DFT results

compound  case  method  remark  result
vapor-phase conversion of AlH(CH3)2 to Al((CH3)3CNH)(CH3)2 by protonolysis with (CH3)3CNH2 (byproduct H2)  -  ωB97X-D3(BJ)  -  Al-H distance (reacting bond in the first reactant) 1.59 Å; Al-H Mayer bond order (reacting bond in the first reactant) 0.94; Hirshfeld charge on the Al in the first reactant 0.55 e; H-N distance (reacting bond in the second reactant) 1.02 Å; H-N Mayer bond order (reacting bond in the second reactant) 0.99
amorphous indium zinc oxide with an atomic In:Zn ratio of 2:1  In atom (bonded to 5 O; 3.31 Å from the defect) at interstitial H (charge +1; as a hydroxyl; nearest metals Zn at 2.4 Å, Zn at 2.5 Å, Zn at 2.5 Å, In at 2.8 Å and Zn at 2.9 Å)  LAK on r2SCAN geometries  such values missed their lab check, which had only other elements; a learned potential made the glass  quadrupole coupling C_Q of ¹¹⁵In -135 MHz